Task: estimate the r²SCAN+rVV10 result for Ga2AlAsTe3 [Cm].
Answer: formation enthalpy -0.43 eV atom⁻¹

Q: What does r²SCAN+U give for CuMnP₂O₇ [C2]?
A: The formation enthalpy is -2.16 eV atom⁻¹.

Task: estimate the DFT (r2SCAN) result for Ba₄CaZr₅O₁₅ [P4/m].
Answer: formation enthalpy -3.56 eV atom⁻¹

Q: What does DFT (r2SCAN) give for Y₂MnIr₂ [Immm]?
A: The formation enthalpy is -0.79 eV atom⁻¹.